DFT results

Formula  System  Functional  Remark  Result
HCOO-covered Cu(111)  0.9 nm² cell  rev-vdW-DF2  -  average formation energy per adsorbate at a coverage of 7.8 nm⁻², relative to gas-phase H2O, CH4 and H2 1.52 eV; average formation energy per adsorbate at a coverage of 8.9 nm⁻², relative to gas-phase H2O, CH4 and H2 1.74 eV; average formation energy per adsorbate at a coverage of 10.0 nm⁻², relative to gas-phase H2O, CH4 and H2 1.95 eV
bare W(110)  Mo(C6H6)2 adsorbed on a full inhibitor layer of bis(dimethylamino)dimethylsilane (bound by SiMe2(NMe2)2 → SiC4H12N* + C2H6N*; 1.3 per nm²), 1.48 nm² cell  r²SCAN+rVV10  not checked against measurements; a structure isn't fully relaxed  molecular adsorption energy (negative if bound) -0.63 eV
isolated Pd atom on defective free-standing ML 1T-SnS2 (one V_S, upper S sublayer)  at its deepest site  r²SCAN+rVV10  -  z − z_mid, with z_mid the mid-plane of the sheet -0.69 Å; Bader partial charge of palladium -0.14 e; atomic moment of palladium by Hirshfeld analysis 0.00 Bohr magnetons; total spin moment of the cell 0 Bohr magnetons; shortest Pd–S interatomic distance 2.48 Å; shortest Pd–Sn interatomic distance 2.49 Å
S in place of one Co atom 0.7 Å below the Si-terminated CoSi2(111) surface  S relaxes off the site  RPBE on rescaled rev-vdW-DF2 geometries  the same calculation in rev-vdW-DF2 missed its lab check on pure metals; the thin clean slab is slightly more stable with its upper planes slid  substitutional formation energy (S from H2S(g) − H2(g), Co to ferromagnetic solid Co) 0.94 eV; segregation energy relative to the equivalent site 3.8 Å below the surface (negative if this site is favored) -1.45 eV